transition-state theory on ωB97M-V//r2SCAN+rVV10 gives the reaction N-H* + HfCl4 → N-HfCl3* + HCl at a full inhibitor layer of phenol (bound by phenol → C6H5O* + H*; 1.7 per nm²) on a-Si3N4 with an areal density of 4.3 per nm² for NH2 and 4.3 per nm² for NH (1.16 nm² surface unit cell, gas-phase pressure of 10 Pa) (remark: not checked against measurements; its edge-sharing tetrahedra may be unusually reactive; one patch of a glass that a learned potential made; the slab has a lower form; with estimated vibrations) a log₁₀ of the net reaction rate per surface site (s⁻¹) at 150 °C, side reactions ignored of 4.1, a log₁₀ of the net reaction rate per surface site (s⁻¹) at 250 °C, side reactions ignored of 4.1 and a log₁₀ of the net reaction rate per surface site (s⁻¹) at 350 °C, side reactions ignored of 4.1.

transition-state theory on optB88-vdW//r2SCAN+rVV10 gives the reaction Hf(NMe2)4 → HfC8H24N4(H)* (in which the surface's O-H bond parts, with what it took from the surface in brackets; Hf(NMe2)4 = tetrakis(dimethylamido)hafnium) at a full inhibitor layer of phenylphosphonic acid (bound by PhPO3H2 + OH* → PC6H5O3* + H* + H2O; 3.3 per nm²) on amorphous HfO2 with 6.7 OH per nm² (1.19 nm² cell, gas at 10 Pa) (remark: not checked against measurements; one patch of a glass that a learned potential made; the product can fall back, so it assumes a further step that takes 1 s; with estimated vibrations) a log₁₀ of the net reaction rate per surface site (s⁻¹) at 150 °C, side reactions ignored of -13.2, a log₁₀ of the net reaction rate per surface site (s⁻¹) at 250 °C, side reactions ignored of -14.6 and a log₁₀ of the net reaction rate per surface site (s⁻¹) at 350 °C, side reactions ignored of -15.6.

transition-state theory on optB88-vdW//r2SCAN+rVV10 gives the reaction [C5H6O2]H* + Ru(EtCp)2 → [C5H6O2]Ru(EtCp)* + EtCpH (Ru(EtCp)2 = bis(ethylcyclopentadienyl)ruthenium) at a full inhibitor layer of acetylacetone (enol) (bound by Hacac → C5H7O2* + ½ H2; 2.5 per nm²) on clean ruthenium (0001) surface (1.57 nm² surface unit cell, gas-phase pressure of 10 Pa) (remark: not checked against measurements; the product can fall back, so it assumes a further step that takes 1 s; with estimated vibrations) a log₁₀ of the net reaction rate per surface site (s⁻¹) at 250 °C, side reactions ignored of -14.5 and a log₁₀ of the net reaction rate per surface site (s⁻¹) at 350 °C, side reactions ignored of -12.0.

transition-state theory on optB88-vdW//r2SCAN+rVV10 predicts that the reaction O-H* + Co(iPr-amd)2 → O-Co(iPr-amd)* + HiPr-amd (Co(iPr-amd)2 = bis(N,N'-diisopropylacetamidinato)cobalt) at a full inhibitor layer of (dimethylamino)trimethylsilane (bound by SiMe3(NMe2) + H* → SiC3H9* + C2H7N; 0.7 per nm²) on methylated amorphous SiO2 (a model of SiOCH), with 2.8 Si-CH3 and 1.4 OH per nm² (1.45 nm² cell, gas at 10 Pa) (remark: not checked against measurements; from a constrained structure, not a true saddle; its electronic state is in doubt; one patch of a glass that a learned potential made; the slab may have a lower form; with estimated vibrations) has a log₁₀ of the net reaction rate per surface site (s⁻¹) at 150 °C, side reactions ignored of 1.0, a log₁₀ of the net reaction rate per surface site (s⁻¹) at 250 °C, side reactions ignored of 1.2 and a log₁₀ of the net reaction rate per surface site (s⁻¹) at 350 °C, side reactions ignored of 1.2.

transition-state theory on optB88-vdW//r2SCAN+rVV10 gives the reaction Ru(acac)2(CO)2 → C12H13O6Ru* + H* (by C-H scission, with the H going to the surface's N; Ru(acac)2(CO)2 = bis(acetylacetonato)dicarbonylruthenium) at a full inhibitor layer of butanethiol (bound by BuSH → C4H9S* + ½ H2; 5.6 per nm²), less one molecule per cell, on pristine TiN(100) (1.78 nm² surface unit cell, gas-phase pressure of 10 Pa) (remark: not checked against measurements; from a constrained structure, not a true saddle; its electronic state is in doubt; the final products' energy is unknown; the reference layer relaxed to a lower form; with estimated vibrations) a log₁₀ of the net reaction rate per surface site (s⁻¹) at 150 °C, side reactions ignored of -52.2, a log₁₀ of the net reaction rate per surface site (s⁻¹) at 250 °C, side reactions ignored of -43.2 and a log₁₀ of the net reaction rate per surface site (s⁻¹) at 350 °C, side reactions ignored of -37.1.

transition-state theory on rev-vdW-DF2//r2SCAN+rVV10 predicts that the reaction 2 PC8H18O3* → PC8H18O2* + PC8H17O3* + HO* at a full inhibitor layer of octylphosphonic acid (bound by OctPO3H2 → PC8H18O3* + ½ H2; 5.4 per nm²) on clean copper (111) surface (1.48 nm² supercell) (remark: r2SCAN+rVV10 missed its lab check on layers' densities and losses; a lower path may exist; faster ways of decomposing weren't searched; other bonds change too; the product can fall back, so it assumes a further step that takes 1 s; the products may lie far above their lowest places; with estimated vibrations) has a log₁₀ of the net reaction rate per surface site (s⁻¹) at 150 °C, side reactions ignored of -25.1, a log₁₀ of the net reaction rate per surface site (s⁻¹) at 250 °C, side reactions ignored of -20.3, a log₁₀ of the net reaction rate per surface site (s⁻¹) at 350 °C, side reactions ignored of -17.0 and a log₁₀ of the net reaction rate per surface site (s⁻¹) at 450 °C, side reactions ignored of -14.7.

transition-state theory on optB88-vdW//r2SCAN+rVV10 gives the reaction MoOF3* + H2 → MoHF3(OH)* on AlN(0001), with NH2 on three in four of the top Al atoms and NH3 on the rest, carrying the product of N-H* + MoOF4 → N-MoOF3* + HF (1.00 nm² cell, gas at 10 Pa) (remark: not checked against measurements; the adsorbed and transition states count from slightly different forms of the surface; the polar slab has an unscreened field; the precursor's own reaction is doubtful; the product can fall back, so it assumes a further step that takes 1 s; the reference surface relaxed to a lower form; with estimated vibrations) a log₁₀ of the net reaction rate per surface site (s⁻¹) at 150 °C, side reactions ignored of -23.9, a log₁₀ of the net reaction rate per surface site (s⁻¹) at 250 °C, side reactions ignored of -21.6, a log₁₀ of the net reaction rate per surface site (s⁻¹) at 350 °C, side reactions ignored of -20.0 and a log₁₀ of the net reaction rate per surface site (s⁻¹) at 450 °C, side reactions ignored of -18.9.

transition-state theory on optB88-vdW//r2SCAN+rVV10 gives the reaction O-[C6H11]* + MoO2Cl2 → O-MoOCl2(O[C6H11])* at a full inhibitor layer of 3-hexyne (bound by hexyne + H* → C6H11*; 2.8 per nm²) on wurtzite-type CoO(0001) surface with a bridging OH coverage of 5.7 nm⁻² (model of the native oxide of Co) (1.40 nm² surface unit cell, gas-phase pressure of 10 Pa) (remark: not checked against measurements; an unconfirmed saddle; its electronic state is in doubt; the product can fall back, so it assumes a further step that takes 1 s; this method nearly closes the oxide's gap; with estimated vibrations) a log₁₀ of the net reaction rate per surface site (s⁻¹) at 250 °C, side reactions ignored of -10.4, a log₁₀ of the net reaction rate per surface site (s⁻¹) at 400 °C, side reactions ignored of -11.0 and a log₁₀ of the net reaction rate per surface site (s⁻¹) at 550 °C, side reactions ignored of -11.3.

transition-state theory on ωB97M-V//r2SCAN+rVV10 gives the reaction O-H* + Ru(EtCp)2 → O-Ru(EtCp)* + EtCpH (Ru(EtCp)2 = bis(ethylcyclopentadienyl)ruthenium) at a full inhibitor layer of (dimethylamino)trimethylsilane (bound by SiMe3(NMe2) + H* → SiC3H9* + C2H7N; 2.5 per nm²), less one molecule per cell, on amorphous Si2N2O with surface coverages of 1.7 nm⁻² for NH2, 3.4 nm⁻² for OH and 3.4 nm⁻² for NH (1.18 nm² surface unit cell, gas-phase pressure of 10 Pa) (remark: not checked against measurements; its edge-sharing tetrahedra may be unusually reactive; one patch of a glass that a learned potential made; the slab has a lower form; with estimated vibrations) a log₁₀ of the net reaction rate per surface site (s⁻¹) at 150 °C, side reactions ignored of -27.4, a log₁₀ of the net reaction rate per surface site (s⁻¹) at 250 °C, side reactions ignored of -22.5 and a log₁₀ of the net reaction rate per surface site (s⁻¹) at 350 °C, side reactions ignored of -19.1.

transition-state theory on r2SCAN+rVV10 gives the reaction Hf(NMe2)4 → C8H23HfN4* + H* (by C-H scission, on the surface's metal atoms; Hf(NMe2)4 = tetrakis(dimethylamido)hafnium) at a full inhibitor layer of bis(dimethylamino)dimethylsilane (bound by SiMe2(NMe2)2 → SiC4H12N* + C2H6N*; 1.3 per nm²), less one molecule per cell, on bare TaN(100), cubic phase, distorted (1.54 nm² surface unit cell, gas-phase pressure of 10 Pa) (remark: not checked against measurements; its electronic state is in doubt; the ideal slab's distortion is peculiar to this cell; with estimated vibrations) a log₁₀ of the net reaction rate per surface site (s⁻¹) at 150 °C, side reactions ignored of 4.1, a log₁₀ of the net reaction rate per surface site (s⁻¹) at 250 °C, side reactions ignored of 4.1 and a log₁₀ of the net reaction rate per surface site (s⁻¹) at 350 °C, side reactions ignored of 4.0.

transition-state theory on optB88-vdW//r2SCAN+rVV10 gives the reaction [C4H9S]* + HfCl4 → Cl* + [C4H9S]HfCl3 at a full inhibitor layer of butanethiol (bound by BuSH → C4H9S* + ½ H2; 5.7 per nm²) on clean iridium (111) surface (1.59 nm² surface unit cell, gas-phase pressure of 10 Pa) (remark: not checked against measurements; from a constrained structure, not a true saddle; the top may be a constrained point on the way into the layer; with estimated vibrations) a log₁₀ of the net reaction rate per surface site (s⁻¹) at 150 °C, side reactions ignored of -31.9, a log₁₀ of the net reaction rate per surface site (s⁻¹) at 250 °C, side reactions ignored of -25.8 and a log₁₀ of the net reaction rate per surface site (s⁻¹) at 350 °C, side reactions ignored of -21.6.

transition-state theory on HSE06-D3(BJ)//r2SCAN+rVV10 predicts that the reaction Ge-H* + Hf(NMe2)4 → Ge-Hf(NMe2)3* + HNMe2 (Hf(NMe2)4 = tetrakis(dimethylamido)hafnium) on Si0.5Ge0.5(100) terminated with OH on the Si atom and H on the Ge atom of every dimer, on alternate sides of the row (1.22 nm² surface unit cell, gas-phase pressure of 10 Pa) (remark: r2SCAN+rVV10 missed its lab check on sticking probabilities; one random arrangement of the alloy; with estimated vibrations) has a log₁₀ of the net reaction rate per surface site (s⁻¹) at 150 °C, side reactions ignored of -1.4, a log₁₀ of the net reaction rate per surface site (s⁻¹) at 250 °C, side reactions ignored of -2.4, a log₁₀ of the net reaction rate per surface site (s⁻¹) at 350 °C, side reactions ignored of -3.0 and a log₁₀ of the net reaction rate per surface site (s⁻¹) at 450 °C, side reactions ignored of -3.5.

transition-state theory on rev-vdW-DF2//r2SCAN+rVV10 gives the reaction O-H* + Ru(tmm)(CO)3 → O-Ru(CO)3(tmm·H)* (Ru(tmm)(CO)3 = tricarbonyl(trimethylenemethane)ruthenium) at a full inhibitor layer of butylphosphonic acid (bound by BuPO3H2 + OH* → PC4H10O3* + H2O; 3.8 per nm²), less one molecule per cell, on disordered RuO2 layer on Ru(0001), with 3.8 OH per nm² (a model of ruthenium's native oxide) (1.57 nm² cell, gas at 10 Pa) (remark: not checked against measurements; a surface atom is drawn up, over an unknown barrier; from a constrained structure, not a true saddle; its electronic state is in doubt; one patch of a glass that a learned potential made; the final products' energy is unknown; the reference layer relaxed to a lower form; with estimated vibrations) a log₁₀ of the net reaction rate per surface site (s⁻¹) at 150 °C, side reactions ignored of -37.8, a log₁₀ of the net reaction rate per surface site (s⁻¹) at 250 °C, side reactions ignored of -30.8 and a log₁₀ of the net reaction rate per surface site (s⁻¹) at 350 °C, side reactions ignored of -26.0.

transition-state theory on r2SCAN+rVV10 gives the reaction MoOCl4 → MoOCl4 (which only trades Cl with the surface, and is left with no bond to it) on 2×1-reconstructed Si(100) with both atoms of each dimer terminated by one Cl apiece (1.18 nm² surface unit cell, gas-phase pressure of 10 Pa) (remark: this method missed its lab check on sticking probabilities; a product has no bond to the surface, and might desorb; the product can fall back, so it assumes a further step that takes 1 s; the saddle covers only part of the step) a log₁₀ of the net reaction rate per surface site (s⁻¹) at 150 °C, side reactions ignored of -10.0, a log₁₀ of the net reaction rate per surface site (s⁻¹) at 250 °C, side reactions ignored of -10.5, a log₁₀ of the net reaction rate per surface site (s⁻¹) at 350 °C, side reactions ignored of -10.8 and a log₁₀ of the net reaction rate per surface site (s⁻¹) at 450 °C, side reactions ignored of -11.0.

transition-state theory on r2SCAN+rVV10 gives the reaction Hf(OiPr)4 → Hf(OiPr)3* + OiPr* (Hf(OiPr)4 = tetraisopropoxohafnium) on bare Co(0001) (1.47 nm² cell, gas at 10 Pa) (remark: this method missed its lab check on sticking probabilities; the product can fall back, so it assumes a further step that takes 1 s) a log₁₀ of the net reaction rate per surface site (s⁻¹) at 150 °C, side reactions ignored of 3.4, a log₁₀ of the net reaction rate per surface site (s⁻¹) at 250 °C, side reactions ignored of 3.0, a log₁₀ of the net reaction rate per surface site (s⁻¹) at 350 °C, side reactions ignored of 2.8 and a log₁₀ of the net reaction rate per surface site (s⁻¹) at 450 °C, side reactions ignored of 2.5.

transition-state theory on r2SCAN+rVV10 gives the reaction MoF6 → MoF4* + F* + F* at a full inhibitor layer of butanethiol (bound by BuSH → C4H9S* + ½ H2; 5.9 per nm²) on clean molybdenum (110) surface (1.54 nm² surface unit cell, gas-phase pressure of 10 Pa) (remark: not checked against measurements; each molecule is taken to wait as the bound ion; from a constrained structure, not a true saddle; the adsorbed precursor is ionized, so this holds only at about one per cell; the inhibitors move aside, over an unknown barrier; the product can fall back, so it assumes a further step that takes 1 s; the top may be a constrained point on the way into the layer; with estimated vibrations) a log₁₀ of the net reaction rate per surface site (s⁻¹) at 250 °C, side reactions ignored of -0.8, a log₁₀ of the net reaction rate per surface site (s⁻¹) at 400 °C, side reactions ignored of 0.5 and a log₁₀ of the net reaction rate per surface site (s⁻¹) at 550 °C, side reactions ignored of -1.6.